Computed values

orthorhombic WMoN2 (Pmm2, orthorhombic), (010) plane strained biaxially by +4.5% / DFT-PBEsol / N(EF): 0.572 states/eV per atom / mean magnitude of the group velocity on the Fermi surface: 4.827 10⁵ m/s
monoclinic Pt2PdNiSi4 (Pm, monoclinic) / MACE-MPA-0 (machine-learned potential) / V/N: 14.4 Å³ per atom
cubic Pb2ZrSnO6 (Fm-3m, cubic) / DFT-PBE / me*: 0.27 m₀
monoclinic In5PAs2Sb2 (Cm, monoclinic) / DFT-r2SCAN (remark: doubtful: the gap is so narrow that the bands may be crossed or inverted) / calculated smallest direct gap: 0.044 eV